* Nd4Si4O5N6 (P213): r²SCAN density ρ 5.38 g/cm3, E_hull (compound itself excluded from the hull) 39 meV atom⁻¹
* TaW2CoB3 (Cmcm): r²SCAN (remark: the magnetic order is undecided) magnetization M 0.1 μB/atom
* Te20O41 (P1): HSE06 calculated band-gap energy 3.7 eV
* NiSb23O33(OH)3·H2O (P1): r²SCAN enthalpy of formation -1.3 eV/atom
* (110) ordered Ge0.5Si0.5S2 surface (I-4): r²SCAN surface energy γ 0.5 J m-2
* (100) Ca2BiRu2O7 surface (Cmc21): r²SCAN (remark: on the O side of (100), with the saddle 0.58 eV below the gas) energy barrier for dissociating gaseous H2O on the surface (r²SCAN) 0.00 eV
* SrSn2Bi (P4/mmm): r2SCAN+rVV10 enthalpy of formation -0.4 eV/atom
* RbSrLa(PO4)2 (P64): PBEsol density ρ 4.25 g/cm3, E_hull (compound itself excluded from the hull) -8 meV atom⁻¹
* ScTe2 (P-3m1): vdW-DF-cx magnetization M 0.0 μB/atom
* Cu2Se3 (C2): HSE06 calculated band-gap energy 0.5 eV
* Ti3Tl2B4 (R-3m): r²SCAN magnetization M 0.0 μB/atom
* SrCu2GeSe4 (P3121): r²SCAN enthalpy of formation -0.8 eV/atom
* Sc7In3S12 (C2/m): r2SCAN+rVV10 density ρ 3.64 g/cm3, E_hull (compound itself excluded from the hull) 26 meV atom⁻¹, atomization energy per atom 5.21 eV/atom
* Li3Ga3SiTe4S4 (P-4): r²SCAN calculated band-gap energy 2.5 eV
* Cs4Li2SiAs2Te2 (P2/c): r2SCAN+rVV10 average volume per atom 35 A^3/atom
* (1-20) Zn2Sc3In5Sn2O18 surface (P-1): r²SCAN surface energy γ 1.1 J m-2
* Ti4Au3TlC2 (P-6m2): r2SCAN+rVV10 density ρ 11.09 g/cm3, E_hull (compound itself excluded from the hull) 62 meV atom⁻¹, atomization energy per atom 5.47 eV/atom, density of states at the Fermi energy 0.39 per eV per atom
* (112) Mg2Pt4Si surface (P4/mmm): r²SCAN surface energy γ 1.5 J m-2
* Mg2SnP2 (P-3m1): r2SCAN+rVV10 density ρ 3.51 g/cm3, atomization energy per atom 3.28 eV/atom
* Cs2Au3Si4O8 (P6/mmm): r²SCAN enthalpy of formation -2.2 eV/atom
* YInS2 (P63/mmc): r2SCAN+rVV10 B_0 48 GPa
* tetragonal barium metatitanate, K interstitial: a hydrogen-like model (on r2SCAN's band mass) (remark: a hydrogen-like estimate) donor level below the CBM 0.00 eV, deepest defect level measured from the nearest band edge 0.00 eV
* CoPd2 (P4/nmm): r²SCAN density ρ 10.98 g/cm3, E_hull (compound itself excluded from the hull) 24 meV atom⁻¹, atomization energy per atom 4.29 eV/atom, density of states at the Fermi energy 0.97 per eV per atom
* TiNi2Cu (P63/mmc), (0001) surface: the study of adsorption in HSE06 (starting from r2SCAN's structures) (remark: on one of two sides that nearly tie) HSE06 adsorption energy of OH 0.09 eV